compound & symmetry & case & functional & electron affinity [eV] \\
\hline
rubidium yttrium scandium sulfide Rb$_2$YScS$_4$ & P$\bar{3}$m1, trigonal & (11$\bar{2}$0) surface plane, 9.8-Å-thick slab & r2SCAN & 2.26 \\